Computed values

Hg₉O₈F₂ [P1̄], spin-paired calculation
functional: r2SCAN+D4
mean atomic volume: 16.7 Å3/atom

KPbAlO₄ [I4̄]
functional: PBE
density ρ: 4.16 g/cm³
energy relative to competing phases: 61 meV atom⁻¹
cohesive energy E_c: 4.55 eV atom⁻¹

ZnPdO3 [R-3]
functional: r2SCAN
heat of formation: -0.94 eV atom⁻¹

RbCrCl₃ [I4/mcm]
functional: r2SCAN+U+rVV10
heat of formation: -1.75 eV atom⁻¹